DFT results

Within r2SCAN+rVV10, AlLiFr2As2 [#72] is found to have a volume of 30 Å³/atom. Ta3Ti4HfN8 [#166] was studied in r2SCAN, where its volume equals 10 Å³/atom. Within r2SCAN+U, Sr3Fe2Se6O18 [#167] is found to have a volume of 15 Å³/atom. Within r2SCAN, GaLuCaO4 [#62] is found to have a volume of 14 Å³/atom. ZnAg2Mg4 [#166] was studied in r2SCAN, where its volume equals 20 Å³/atom. Within r2SCAN, NbMgCaO4F [#15] is found to have a volume of 13 Å³/atom. Within r2SCAN, Zn11RuLa [#12] is found to have a volume of 16 Å³/atom. Within r2SCAN, AlIn2Y2 [#12] is found to have a volume of 25 Å³/atom.